Simulation summary

La2Ni2In (space group P4/mbm), (100) surface, 7.5 Å film by GGA-PBEsol => E$_{vac}$ − E$_F$ 2.67 eV
LaCu$_2$Ge$_2$(100) surface (space group I4/mmm, no. 139), 4.2 Å film by r²SCAN (remark: doubtful) => electronic density of states near the Fermi level (within about 0.2 eV) 0.310 states/eV per atom
ordered Si$_{0.5}$Ge$_{0.4}$Sn$_{0.1}$ (space group Imm2, no. 44) by revTPSS (remark: doubtful: it includes the strain energy of another functional's geometry) => ΔH$_f$ 0.07 eV atom⁻¹
Al2PAs (space group P-4m2), neutral H interstitial, 32-atom cell, from the pure elements by PET-OMat-S (machine-learned potential) => formation energy 1.33 eV
rock-salt zirconium carbide (space group Fm-3m, no. 225), neutral interstitial Zr (Zr$_\text{i}$), 54-atom cell by r²SCAN => electronic density of states near the Fermi level (within about 0.4 eV) 0.185 states/eV per atom
BaMoS3 (space group P63/mmc), (10-10) surface, 17.3 Å film by GGA-PBEsol => electronic density of states near the Fermi level (within about 0.2 eV) 0.460 states/eV per atom, spin polarisation near the Fermi level 69.55 %, maximum site-projected spin moment 0.843 Bohr magnetons
TaW$_2$ZrSeS$_7$ (space group Pm, no. 6) by r2SCAN+D3(BJ) => theoretical E$_g$ 0.00 eV
germanium diselenide (GeSe$_2$) (space group I-42d, no. 122), (110) surface plane, 10.7 Å film by PET-OMAD-S (machine-learned potential) => surface energy 0.51 J m⁻²
AlCu(110) surface (space group P4/mmm, no. 123), 3.9 Å film by GGA-PBE => E$_{vac}$ − E$_F$ 4.32 eV
AgSc, (110) film, about 7 Å thick, with La for the outermost Sc by GGA-PBEsol => mean nearest-neighbour distance 2.889 Å, vertical height h between the lowest and highest atoms 5.866 Å, shortest interatomic distance between a substituted site and the remainder of the film 3.017 Å
Th$_2$Al(101) surface (space group I4/mcm, no. 140), 11.2 Å film by r²SCAN => surface energy 1.31 J m⁻²
MoAl2 (space group P4/mmm), neutral Al vacancy, under +0.75% of biaxial strain in the (001) plane, 48-atom cell, Mo-rich by PET-OMAD-S (machine-learned potential) => formation energy 3.62 eV